Calculated properties

| formula | case | theory | Si–P(leaving group) distance [Å] | magnitude of the imaginary frequency ν‡ [cm⁻¹] |
|---|---|---|---|---|
| first transition state in the aqueous oxidation of the Si-P bond of Si(OH)3-PH2 (a cluster model of phosphorus-doped silicon) by peracetic acid | 3 further explicit waters, etchant at 1 mol/L, multistep oxidation; at this point: P-O forms, O-O breaks and H transfer | B3LYP-D4/C-PCM | 2.262 | 501 |